DFT results

Crystal, Symmetry, Case, Theory, Result
orthorhombic yttrium sulfide fluoride, "Cmcm, orthorhombic", -, r²SCAN, E_form -3.32 eV/atom
monoclinic Y15FeO32(120) surface, "Cm, monoclinic", -, r²SCAN, E_surf 0.93 J/m2
rhombohedral potassium chromite, "R-3m, rhombohedral", -, HSE, computed band gap Eg 4.79 eV
MgSi(BO3)2, R-3, -, r²SCAN, magnetic moment 0.00 μB per atom
orthorhombic WHfO4(010) surface, "Cmmm, orthorhombic", -, r²SCAN, E_surf 1.16 J/m2
rhombohedral VSc3O6, "R-3, rhombohedral", -, r²SCAN, crystallographic density Dx 4.08 g cm⁻³; formation energy with respect to competing phases 9 meV/atom; cohesive energy 6.91 eV/atom
CdAl2GeN4, Pmn21, (230) surface, r²SCAN, E_surf 1.86 J/m2
tetragonal Ga2Nb5Sb(111) surface, "I4/mcm, tetragonal", -, r²SCAN, E_surf 2.22 J/m2
LiCu47Sn16, Cm, -, r²SCAN, G-modulus 46 GPa; E-modulus 122 GPa
tetragonal HgAg2SiO4(301) surface, "I-4, tetragonal", -, r²SCAN, E_surf 0.46 J/m2
orthorhombic strontium zinc oxide, "Pnma, orthorhombic", -, "the study of doping limits (r²SCAN+rVV10, against HSE06's band edges)", n-type dopability limit below the conduction-band minimum (CBM) 0.12 eV; p-type Fermi-level pinning energy above the valence-band maximum 0.23 eV; lower of the n-type and p-type doping limits 0.12 eV
hexagonal BeNi3Ti2(10-10) surface, "P63/mmc, hexagonal", -, r²SCAN, work function φ 4.13 eV
hexagonal TlLu2C, "P63/mmc, hexagonal", -, r²SCAN, bulk modulus K 82 GPa
orthorhombic AGS(100) surface, -, -, r²SCAN, E_surf 0.43 J/m2
rhombohedral LuTlTe2, "R-3m, rhombohedral", -, r²SCAN, magnetic moment 0.00 μB per atom
tetragonal MoGaO4, "I41md, tetragonal", -, r²SCAN+U+rVV10, bulk modulus K 228 GPa
rhombohedral InCdAsS(11-20) surface, "R3m, rhombohedral", -, r²SCAN, VBM depth below vacuum 5.48 eV
rhombohedral TiPdSr2O6, "R-3, rhombohedral", -, HSE, computed band gap Eg 2.38 eV
chalcopyrite cadmium silicon arsenide, -, -, DD-r²SCANH with spin-orbit coupling, "DD-r²SCANH direct–fundamental gap difference Eg,dir − Eg 0.00 eV"
rhombohedral ordered SrSe0.5S0.5(10-14) surface, "R-3m, rhombohedral", -, r²SCAN+rVV10, E_surf 0.54 J/m2
Fe5Co4Ge, R-3m, elements: metals, r²SCAN, E_form of the lowest-energy stoichiometric antisite pair -0.04 eV
trigonal ordered Cd0.2Zn0.8Te, "P3m1, trigonal", -, r²SCAN+rVV10, crystallographic density Dx 5.73 g cm⁻³; formation energy with respect to competing phases 18 meV/atom; cohesive energy 2.57 eV/atom
tetragonal ZnCdSi2P4, "I-4, tetragonal", vanadium at the silicon position, "r²SCAN, against HSE06's band edges", "donor energy level below the bottom of the conduction band 1.66 eV; acceptor ionization energy 1.02 eV; ionization energy of the deepest defect level, measured from the nearer band edge 1.02 eV; defect emission peak energy 0.97 eV; defect capture barrier Eb (classical) 1.61 eV"
hexagonal MnScGe, "P-62m, hexagonal", -, r²SCAN, crystallographic density Dx 5.53 g cm⁻³; formation energy with respect to competing phases -49 meV/atom; cohesive energy 4.39 eV/atom; density of states at the Fermi energy 0.62 per eV per atom